compound & symmetry & system & theory & result \\
\hline
Mg$_2$Ag$_6$Sb & P4$_2$/mnm & element: Sb & r2SCAN, calibrated & IS (121Sb) -0.37 mm/s \\
Mg5Te4S & I-4m2 & - & a fit to the RPA's screening (on r2SCAN's bands) & screening wave vector 1.11 Å⁻¹ \\